Calculations on the reaction CdH* + F* → Cd vacancy + CdHF(g) at a top Cd atom (originally bonded to 7 F) on CdF2(111) surface (1.50 nm² cell) with rev-vdW-DF2//r²SCAN+rVV10 (remark: not checked against measurements; a state may be metastable) yield an energy cost of releasing the etch product from the surface into the gas phase of 2.47 eV.
Calculations on the reaction NiCl2(CO)2* + 2 H* (on O) → Ni vacancy holding 2 H + NiCl2(CO)2(g) at a top Ni atom (originally bonded to 5 O) on clean NiO(100) slab (1.38 nm² cell) with rev-vdW-DF2//r²SCAN+rVV10 (remark: not checked against measurements; a state may be metastable; another spin state is close in energy; electrons also move or pair) yield an energy cost of releasing the etch product from the surface into the gas phase of 2.71 eV.
Calculations on the reaction Co(OH)2* → Co vacancy + Co(OH)2(g) at a top Co atom (originally bonded to 5 Cl) on CoCl2(10-14) surface (1.49 nm² cell) with HSE06-D3(BJ)//r²SCAN+rVV10 (remark: not checked against measurements; a structure isn't fully relaxed) yield an energy cost of releasing the etch product from the surface into the gas phase of 3.80 eV.
With RPBE//r²SCAN+rVV10, we obtain for the reaction Mn(OH)2* → Mn vacancy + Mn(OH)2(g) at a top Mn atom (originally bonded to 5 Cl) on MnCl2(10-14) surface (1.58 nm² cell) (remark: not checked against measurements) an energy cost of releasing the etch product from the surface into the gas phase of 2.03 eV.
Calculations on the reaction GaBr* + 2 F* → Ga vacancy + GaF2Br(g) at a top Ga atom (originally bonded to 6 F) on six-coordinated surface site of GaF3(01-12) (2.01 nm² cell) with r²SCAN+rVV10 (remark: not checked against measurements) yield an energy cost of releasing the etch product from the surface into the gas phase of 4.42 eV.
With RPBE//r²SCAN+rVV10, we obtain for the reaction Sn(TMEDA)* + 4 F* → Sn vacancy + SnF4(TMEDA)(g) (TMEDA = tetramethylethylenediamine) at a top Sn atom (originally bonded to 5 O and 1 F) on fluorinated rutile SnO2(110), with 9.3 F per nm² (1.29 nm² cell) (remark: not checked against measurements; a state may be metastable; its electronic state is in doubt; sensitive to the slab's thickness) an energy cost of releasing the etch product from the surface into the gas phase of -0.38 eV.
Calculations on the reaction YCl2* + F* → YFCl2(g) at the added Y atom (originally bonded to 6 F) on YF3(010) with one added YF3 unit (1.66 nm² cell) with r²SCAN+rVV10 (remark: not checked against measurements) yield an energy cost of releasing the etch product from the surface into the gas phase of 3.17 eV.
Calculations on the reaction Li(NH2)* → Li vacancy + Li(NH2)(g) at a top Li atom (originally bonded to 5 F) on LiF(100) surface (1.18 nm² cell) with rev-vdW-DF2//r²SCAN+rVV10 (remark: not checked against measurements) yield an energy cost of releasing the etch product from the surface into the gas phase of 3.13 eV.
With r²SCAN+rVV10, we obtain for the reaction Al(SCH3)* + 2 F* → Al vacancy + AlF2(SCH3)(g) at a top Al atom (originally bonded to 6 F) on alpha-AlF3 (01-12), 6-fold coordinated site (1.92 nm² cell) (remark: not checked against measurements) an energy cost of releasing the etch product from the surface into the gas phase of 5.69 eV.
With r²SCAN+rVV10, we obtain for the reaction Zr(OiPr)4* → Zr vacancy + Zr(OiPr)4(g) at a top Zr atom (originally bonded to 6 F) on (100) surface of β-ZrF4 (1.54 nm² cell) (remark: not checked against measurements; a state may be metastable) an energy cost of releasing the etch product from the surface into the gas phase of 4.26 eV.
With RPBE//r²SCAN+rVV10, we obtain for the reaction Sc(acnac)* + 2 F* → Sc vacancy + ScF2(acnac)(g) (acnac = 4-iminopent-2-en-2-olate) at a top Sc atom (originally bonded to 5 F) on ScF3(100), fivefold site (1.62 nm² cell) (remark: not checked against measurements; includes a rearrangement of the surface; the vacancy's form may be peculiar to r2SCAN+rVV10) an energy cost of releasing the etch product from the surface into the gas phase of 3.81 eV.
Calculations on the reaction Zr(acac)4* → Zr vacancy + Zr(acac)4(g) at a top Zr atom (originally bonded to 6 F) on a-ZrF4 (1.39 nm² cell) with HSE06-D3(BJ)//r²SCAN+rVV10 (remark: not checked against measurements; a state may be metastable; crowded by its periodic images; one site of one small amorphous model) yield an energy cost of releasing the etch product from the surface into the gas phase of 2.57 eV.
Calculations on the reaction FeCl2(py)* → FeCl2(py)(g) (py = pyridine) at the added Fe atom (originally bonded to 4 Fe) on (110) surface of iron with one adatom (1.44 nm² cell) with RPBE//r²SCAN+rVV10 (remark: not checked against measurements; a state may be metastable) yield an energy cost of releasing the etch product from the surface into the gas phase of 2.23 eV.
With ωB97M-V//r²SCAN+rVV10, we obtain for the reaction Zr(CH3COO)4* + 4 H* (on O) → Zr vacancy holding 4 H + Zr(CH3COO)4(g) at a top Zr atom (originally bonded to 6 O) on bare m-ZrO2(-111) surface (1.33 nm² cell) (remark: not checked against measurements; a state may be metastable) an energy cost of releasing the etch product from the surface into the gas phase of 5.75 eV.
Calculations on the reaction Y(NMe2)* + 2 F* → Y vacancy + YF2(NMe2)(g) at a top Y atom (originally bonded to 3 O and 3 F) on fluorinated bixbyite Y2O3(111) with 3.1 F/nm² (1.94 nm² cell) with r²SCAN+rVV10 (remark: not checked against measurements) yield an energy cost of releasing the etch product from the surface into the gas phase of 8.10 eV.
Calculations on the reaction La(OCH3)* + 2 Cl* → La vacancy + LaCl2(OCH3)(g) at a top La atom (originally bonded to 8 Cl) on LaCl3(10-10) surface (1.96 nm² cell) with ωB97M-V//r²SCAN+rVV10 (remark: not checked against measurements) yield an energy cost of releasing the etch product from the surface into the gas phase of 5.35 eV.